First-principles data

| Crystal | Space group | Case | Theory | Result |
|---|---|---|---|---|
| MnCoNi2 | Pmmm | +1% uniaxial strain along [001], other dimensions held | PW91 | calculated band gap 0.00 eV |
| FePbGeTaO₆ | F4̄3m | - | DFT (PBE) | volume 12.8 Å³/atom |